{"formula": "self-trapped hole center in a-Ga₂O₃ (peroxide configuration, q = +2)", "case": "on atoms within a few Å of an O site at the top of the valence band, originally bonded to Ga at 1.78 Å, Ga at 1.78 Å", "xc": "HISS", "remark": "a learned potential made the glass; not checked against measurements, and a related check on crystals missed; a single hole may be bound too weakly; one site in one model", "effective correlation energy U [eV]": -1.55}
{"formula": "β-Si3N4", "sg": "P63/m", "case": "C on N's site next to C on N's site, charge -1, spin 1/2, on the N site with 3 Si at a mean 1.73 Å and the N site with 3 Si at a mean 1.73 Å, about C3h symmetry, nucleus: Si with 4 N at 1.73 Å, 3.88 Å from the atom with the most spin, mean of 3 alike", "xc": "PBEsol on HSE06 geometries", "remark": "this charge is never the stable one; the isotropic part lacks core polarization", "²⁹Si Fermi contact term [MHz]": 0.70, "A_dip(²⁹Si) (A∥ = A_iso + 2A_dip) [MHz]": 0.17}
{"formula": "boron interstitial in an amorphous Al₂O₃ capacitor stack with Mo(110) electrodes", "case": "N = 8.9×10¹³ cm⁻², 1.6 Å from the electrode's outermost plane at interface 1", "xc": "LAK", "remark": "one site in one model; includes a wider rearrangement of the stack; another form of the defect shifts it differently; only its sign was checked against measurements", "electron Schottky barrier shift (positive if the effective work function rises) [eV]": -0.16}
{"formula": "Σ3 (111)[1-10] symmetric tilt grain boundary in rock-salt HfN", "xc": "RPBE", "remark": "not checked against measurements", "work of separation [J m⁻²]": 4.27}
{"formula": "solid In(tBu)3", "case": "P21/c molecular crystal with 4 formula units in the primitive unit cell", "xc": "rev-vdW-DF2", "density ρ [g/cm³]": 1.377, "lattice repeat distance along the unique axis [Å]": 9.263}
{"formula": "the aqueous cleavage of the Si-O bond of Si(OSiH3)(OH)F-OSiH3 (a cluster model of SiO2) by F⁻", "case": "3 further explicit waters, etchant at 1 mol/L, associative path", "xc": "PBE0-D3(BJ)/SMD//B3LYP-D4", "remark": "this method missed its lab check", "Gibbs free energy of the reactant complex relative to the separated reactants at 25 °C [kJ mol⁻¹]": 13.4, "Gibbs free energy of the first transition state (Si-F bond formation) relative to the separated reactants at 25 °C [kJ mol⁻¹]": 33.8, "Gibbs energy of the addition intermediate at 25 °C measured from the isolated reactants [kJ mol⁻¹]": 8.3, "ΔG‡(TS2) with respect to the separated reactants for Si–O bond scission at 25 °C [kJ mol⁻¹]": 69.0, "G_rel of the product complex (25 °C, reference: infinitely separated reactants) [kJ mol⁻¹]": 21.2}
{"formula": "Σ19 (116)[1-10] symmetric tilt grain boundary in CsCl-type NiAl", "xc": "LAK + Landauer transport", "remark": "the same calculation in r2SCAN missed its lab check on pure metals' clean boundaries", "ASR (area-specific resistance) [fΩ m²]": 0.565, "mean electron reflection probability [%]": 35.8, "Landauer–Büttiker conductance per unit area [×10¹⁵ S/m²]": 0.6332}
{"formula": "HfO₂:Ti (Pca2₁, Ti on 12.5% of cation sites)", "case": "zero stress, single Hf₂₈Ti₄O₆₄ SQS, single domain, axis 1 ∥ long axis, axis 3 ∥ P (fluorite reference)", "xc": "HSE06", "remark": "not checked against measurements", "piezoelectric stress coefficient e31 [C m⁻²]": -4.90, "piezoelectric stress coefficient e32 [C m⁻²]": -2.79, "piezoelectric stress coefficient e15 [C m⁻²]": -0.74, "piezoelectric stress coefficient e24 [C m⁻²]": 0.41}